Formula & Space group & Functional & Remark & Result \\
\hline
calcium scandium arsenide CaScAs & I4/mmm & r2SCAN & metallic, and in good metals electrons carry most of the heat & K/G 1.46; longitudinal sound velocity v$_{L}$ 5.55 km s⁻¹; sound velocity v$_{T}$ (shear mode) 3.32 km s⁻¹; mean sound speed 3.67 km s⁻¹; Debye characteristic temperature 380 K; κ$_{min}$ 0.82 W/mK \\
Fr1 H4 O5 Sb1 & P$\bar{1}$ & r2SCAN & - & calculated energy band gap 4.11 eV \\
olivine-type CaCoGeO$_{4}$ & - & r2SCAN+U shifted to the HSE06 gap & - & lowest photon energy with direct absorption coefficient α$_{dir}$ ≥ 1 μm⁻¹ 4.92 eV; calculated excess of the optical onset over the energy gap 0.92 eV; lowest photon energy with direct absorption coefficient α$_{dir}$ ≥ 10 μm⁻¹ 5.69 eV; α$_{dir}$(589 nm) 0.00 per μm; photovoltaic efficiency limit of a 0.5 μm film from direct optical transitions 0.0 % \\
Ba1 Ca1 O8 S2 & P$\bar{3}$m1 & r2SCAN & - & pressure coefficient of the band gap dE_g/dP 30.1 meV/GPa; calculated derivative of the band gap with respect to ln V -1.72 eV; calculated rate of change of the minimum vertical gap with the natural logarithm of volume -1.72 eV; bulk modulus −V(∂P/∂V) 57.4 GPa \\
intermetallic Y$_{2}$RuZn$_{6}$ & P$\bar{3}$m1 & r2SCAN & - & per-atom electron population of the occupied Y(4d) states 2.6; centroid of the occupied Y 4d PDOS (E$_{F}$ = 0) -2.14 eV; per-atom electron population of the occupied Ru(4d) states 7.8; centroid of the occupied Ru 4d PDOS (E$_{F}$ = 0) -1.89 eV; per-atom electron population of the occupied Zn(3d) states 10; centroid of the occupied Zn 3d PDOS (E$_{F}$ = 0) -7.44 eV \\
Cd1 O12 S3 Ti1 & R3c & r2SCAN with spin–orbit coupling & - & valence-band spin splitting 2 meV; spin-orbit-induced spin splitting in the conduction band 0.00 meV \\
intermetallic La$_{2}$PdCu$_{5}$ & Cmcm & r2SCAN & - & Re(ε) at 633 nm -5.8; imaginary permittivity ε″ at 633 nm 14 \\
monoclinic Pa2Rb2Te6U & C2/m & r2SCAN+rVV10 & - & ρλ along the worst axis 692 ×10⁻¹⁶ Ω m²; spin polarisation of the current 100 % \\
C2 S1 Zr3 & P6$_{3}$/mmc & r2SCAN & - & average QTAIM charge of Zr 1.88 e; average QTAIM charge of C -2.13 e; average QTAIM charge of S -1.38 e \\
strontium palladium platinum antimonide Sr$_{2}$PdPt$_{4}$Sb$_{3}$ & P$\bar{4}$m2 & r2SCAN & - & per-atom electron population of the occupied Pd(4d) states 9.5; centroid of the occupied Pd 4d PDOS (E$_{F}$ = 0) -2.26 eV; per-atom electron population of the occupied Pt(5d) states 9.2; centroid of the occupied Pt 5d PDOS (E$_{F}$ = 0) -3.38 eV; per-atom electron population of the occupied Sb(5s) states 1.7; centroid of the occupied Sb 5s PDOS (E$_{F}$ = 0) -10.15 eV \\
MnUF$_{6}$·3H$_{2}$O & C2/c & r2SCAN+U & - & N$_{v}$ at 300 K 9.7e+20 per cm³; energy offset ΔE to the next same-spin valence band 0.00 eV; energy separation between the spin-up and spin-down valence-band maxima 2.68 eV \\
TiRuIr6 & P4/mmm & r2SCAN & - & free-carrier plasma energy without interband screening 5.93 eV; negative of the ratio of the real to the imaginary part of the permittivity at 633 nm 0.12; solar absorptance of an opaque sample 29 %; luminous transmittance T$_{lum}$ for a 10 nm thin film 9 %; width of the photon-energy range with hyperbolic dispersion 0.00 eV; mean imaginary dielectric constant ε₂ due to interband transitions at wavelengths of 800 to 2500 nm 72 \\
C$_{9}$H$_{7}$BN$_{10}$ & P$\bar{1}$ & r2SCAN+rVV10 & - & average QTAIM charge of C 0.10 e; average QTAIM charge of H 0.10 e; average QTAIM charge of B 2.31 e; average QTAIM charge of N -0.39 e \\
intermetallic Sr$_{3}$Ca$_{2}$Au$_{2}$ & C2/m & r2SCAN & - & Bader volume averaged over Sr sites 27.9 Å^3; Bader volume averaged over Ca sites 26.4 Å^3; Bader volume averaged over Au sites 58.5 Å^3 \\
Ba1 Na2 O1 Te1 & P4/mmm & r2SCAN+rVV10 & - & calculated smallest direct band-gap energy E$_{g}$,dir 1.67 eV; calculated band gap with SOC 1.66 eV \\
strontium ruthenium rhodium phosphide SrRuRhP$_{2}$ & I$\bar{4}$m2 & r2SCAN & - & ρλ along the worst axis 49.5 ×10⁻¹⁶ Ω m² \\